HSE06+D3(BJ) gives Sc substituting for Ti in TiS3 in P21/m (1 in 8) (remark: doubtful: it includes the strain energy of another functional's geometry) a substitution energy of 0.17 eV. TM gives Bi substituting for Ta in Ta2N in P-31m (1 in 18) (remark: doubtful: it includes the strain energy of another functional's geometry) a substitution energy of 4.90 eV. PET-OMat-S (machine-learned potential) predicts that a titanium substitutional on vanadium (Ti_V) in TaWVC3 in P3m1, trigonal (1 in 4) has a substitution energy of -1.20 eV. PBEsol predicts that Co substituting for Pt (site 2 of 4) in Zr2Pt9Sn in P4/mmm (1 in 18) has a substitution energy of 1.18 eV. vdW-DF-cx gives a gallium substitutional on titanium (Ga_Ti) in TiZrSe4 in P2/m, monoclinic (1 in 4) (remark: doubtful: it includes the strain energy of another functional's geometry) a substitution energy of 2.95 eV. rMS-RPBEl gives an arsenic substitutional on selenium (As_Se) in CdMgSe2 in P-4m2, tetragonal (1 in 16) (remark: doubtful: it includes the strain energy of another functional's geometry) a substitution energy of 2.48 eV. BEEF-vdW predicts that Ge substituting for In in RhCu2In in P4/mmm (1 in 8) (remark: doubtful: it includes the strain energy of another functional's geometry) has a substitution energy of -0.07 eV. AM05 gives a bismuth substitutional on nickel (Bi_Ni) in L12 FeNi3 (1 in 24) (remark: doubtful: it includes the strain energy of another functional's geometry) a substitution energy of 2.15 eV. N12 predicts that a cobalt substitutional on carbon (Co_C) in SiC2N4 in Pn-3m, cubic (1 in 16) (remark: doubtful: it includes the strain energy of another functional's geometry) has a substitution energy of 5.56 eV. r2SCAN predicts that a lithium substitutional on iridium (Li_Ir) in A15 IrNb3 (1 in 8) has a substitution energy of 3.63 eV. optB86b-vdW gives a lithium substitutional on zirconium (Li_Zr) (8-fold site) in Zr3GeO8 in I-42m, tetragonal (1 in 6) (remark: doubtful: it includes the strain energy of another functional's geometry) a substitution energy of 11.49 eV. HSE06 gives Si substituting for In (6-fold site) in CaMnIn4Se8 in R3m (1 in 8) (remark: doubtful: it includes the strain energy of another functional's geometry) a substitution energy of 1.61 eV. MS1 gives a molybdenum substitutional on tungsten (Mo_W) in W2Ta in I4/mmm, tetragonal (1 in 18) (remark: doubtful: it includes the strain energy of another functional's geometry) a substitution energy of -0.12 eV. HSE06 gives a zinc substitutional on gallium (Zn_Ga) in AlGaSc2N4 in Pm, monoclinic (1 in 4) a substitution energy of 2.75 eV. PET-OMat-S (machine-learned potential) gives Bi substituting for Sn in Sc3RuCo2Sn3 in P-62m (1 in 9) a substitution energy of 0.67 eV. rMS-RPBEl predicts that a palladium substitutional on silicon (Pd_Si) (9-fold site) in pentaniobium trisilicide (Nb5Si3) in Fmmm, orthorhombic (1 in 12) (remark: doubtful: it includes the strain energy of another functional's geometry) has a substitution energy of 1.70 eV. vdW-DF-cx gives a lanthanum substitutional on strontium (La_Sr) in NbSrNO2 in P4mm, tetragonal (1 in 8) (remark: doubtful: it includes the strain energy of another functional's geometry) a substitution energy of -0.89 eV. HSE06 predicts that a manganese substitutional on molybdenum (Mn_Mo) (8-fold site) in Mo4Ta in I4/mmm, tetragonal (1 in 20) (remark: doubtful: it includes the strain energy of another functional's geometry) has a substitution energy of 1.22 eV. r2SCAN gives an aluminum substitutional on indium (Al_In) (8-fold site) in In3Ir in P4_2/mnm, tetragonal (1 in 24) a substitution energy of -0.29 eV. MACE-MPA-0 (machine-learned potential) gives an yttrium substitutional on titanium (Y_Ti) in antiferrodistortive strontium titanium trioxide (1 in 8) a substitution energy of 1.94 eV. r²SCAN+rVV10 predicts that a tin substitutional on indium (Sn_In) in InGeTe in R-3m, rhombohedral (1 in 8) has a substitution energy of 1.04 eV. rev-vdW-DF2 predicts that As substituting for Ge in BaRh3Ge2 in P6/mmm (1 in 12) (remark: doubtful: it includes the strain energy of another functional's geometry) has a substitution energy of -0.06 eV. PET-OMat-S (machine-learned potential) predicts that a ruthenium substitutional on copper (Ru_Cu) in stannite CZGeSe in I-42m, tetragonal (1 in 8) has a substitution energy of 1.95 eV. HSE06 gives a titanium substitutional on tungsten (Ti_W) in WNb3HfC5 in R3m, rhombohedral (1 in 4) a substitution energy of -3.12 eV. HSE06 gives an antimony substitutional on aluminum (Sb_Al) in fluorite-type platinum dialuminide in Fm-3m, cubic (1 in 16) a substitution energy of 0.82 eV. r²SCAN+rVV10 gives substitutional tellurium (Te_Si) in lonsdaleite elemental silicon (1 in 72) (remark: doubtful) a substitution energy of 1.95 eV. LDA gives a hafnium substitutional on yttrium (Hf_Y) in CaC2-type yttrium dicarbide (1 in 8) (remark: doubtful: it includes the strain energy of another functional's geometry) a substitution energy of 0.76 eV. mBEEF predicts that a bismuth substitutional on silicon (Bi_Si) in HfCo2Si2 in I4/mmm, tetragonal (1 in 10) (remark: doubtful: it includes the strain energy of another functional's geometry) has a substitution energy of 3.87 eV. PBEsol+D3(BJ) gives a bismuth substitutional on tellurium (Bi_Te) (6-fold site) in a sheet of As4S3Te3 (1 in 6) (remark: doubtful: it includes the strain energy of another functional's geometry) a substitution energy of 0.86 eV. r2SCAN gives Ba substituting for Sr (next to 12 Al, 3 Ca and 1 Sr) in Sr3CaAl8 in R3m (1 in 12) (remark: doubtful) a substitution energy of 0.31 eV. PBEsol predicts that a carbon substitutional on nitrogen (C_N) (next to 6 Nb) in Nb3Ta2HfN6 in P-6m2, hexagonal (1 in 24) has a substitution energy of 1.25 eV. optPBE-vdW predicts that a bismuth substitutional on antimony (Bi_Sb) in Al2Zr5Sb in Fmmm, orthorhombic (1 in 4) (remark: doubtful: it includes the strain energy of another functional's geometry) has a substitution energy of 0.84 eV.